When ordered In0.5Ga0.5As0.5P0.5 (R3m) is calculated with AMSET without the carriers' screening of phonons (r²SCAN's bands fitted to HSE06's, with spin-orbit coupling), the polar optical phonon (POP) fraction of intrinsic hole scattering at 600 K is 89 %, the AMSET p-type PF_best/PF_worst at 600 K and the optimal doping for the best axis is 5.1, the AMSET best-axis power factor S²σ at optimal hole doping at 600 K is 26.8 μW/(cm K²), the p-type conductivity at p = 10¹⁹ cm⁻³ and 600 K (AMSET) is 119 S/cm and the AMSET carrier mobility at a p-type doping level of 10¹⁹ cm⁻³ and T = 600 K is 74 cm² V⁻¹ s⁻¹.
We ran DFT-r2SCAN on the (221) surface plane of Tb3GaC (Pm-3m) and found that its surface energy is 1.34 J m-2.
We ran AMSET without the carriers' screening of phonons (r²SCAN's bands fitted to HSE06's, with spin-orbit coupling) on Mg2ZnO3 (P-3m1) and found that its POP share of the total electron scattering rate at 900 K (pure crystal) is 99 %, its thermoelectric power factor (PF) anisotropy ratio, best/worst axis, with electron doping optimised for the best axis (AMSET, T = 900 K) is 1.1, its n-type PF_max at 900 K (AMSET, best axis) is 2.1 μW/(cm K²), its n-type electrical conductivity from AMSET at a carrier density of 10¹⁹ cm⁻³ and T = 900 K is 17 S/cm and its AMSET-calculated mobility at 900 K for an electron concentration of 10¹⁹ cm⁻³ is 11 cm² V⁻¹ s⁻¹.
We ran r²SCANh on CaIn2O4 (P21/c) and found that its magnetization M is 0.00 μ_B/atom.
When TlBiSe2 (R-3m) is calculated with DFT-HSE06, the calculated band gap Eg is 0.50 eV.
We ran DFT-r2SCAN on the (100) surface plane of YNiC2 (Amm2) (without spin polarization) and found that its surface energy is 1.89 J m-2.
We ran AMSET without the carriers' screening of phonons (r²SCAN's bands fitted to HSE06's, with spin-orbit coupling) on Rb3Ag3P2 (R-3m) and found that its polar optical phonon (POP) fraction of intrinsic hole scattering at 600 K is 95 %, its AMSET p-type PF_best/PF_worst at 600 K and the optimal doping for the best axis is 1.7, its AMSET best-axis power factor S²σ at optimal hole doping at 600 K is 9.5 μW/(cm K²), its p-type conductivity at p = 10¹⁹ cm⁻³ and 600 K (AMSET) is 3 S/cm and its AMSET carrier mobility at a p-type doping level of 10¹⁹ cm⁻³ and T = 600 K is 2 cm² V⁻¹ s⁻¹.
We ran an optimally tuned hybrid with spin-orbit coupling on ordered AgTe0.5S1.5 (Cc) and found that its calculated band gap Eg is 2.01 eV.
We ran DFT-r2SCAN on SrBe3O4 (P-62c) and found that its shear modulus G is 85 GPa and its Young's modulus (Y) is 214 GPa.
We ran DFT-r2SCAN on KPtPb4 (Immm) and found that its magnetization M is 0.00 μ_B/atom.
We ran OFR2 on Mo2Fe3Si (R-3m) (remark: the magnetic order is undecided) and found that its maximum atomic magnetic moment μ_max is 1.79 μ_B, its saturation magnetic polarisation Js is 0.00 T, its absolute value of the spin polarization at EF is 0.00 % and its energy of the lowest non-ferromagnetic order relative to the ferromagnetic state is -1 meV per magnetic atom.
We ran DFT-r2SCAN on LiLa3Ir8 (R3m) and found that its crystallographic density Dx is 14.73 g/cc, its E_hull (compound itself excluded from the hull) is 34 meV atom⁻¹, its cohesion energy is 6.47 eV/atom and its density of states at the Fermi energy is 0.99 per eV per atom.